Calculations on Mo at the Σ9 (221)[1-10] symmetric tilt grain boundary in fcc Ir (substitutional at Ir site, 1.13 solute atoms/nm²) with DFT (r2SCAN) yield a shortest Mo-Ir distance of 2.64 Å, a Bader charge of the Mo solute of 1.25 e and an expansion normal to the boundary, relative to the clean one of 0.00 Å.

With ωB97X-D3(BJ), we obtain for gaseous Hf(OSiH2OSiH2OSiH2OSiH2(cyclo[CHCHCHCHCH]))Cl3 a dipole moment of 5.40 D.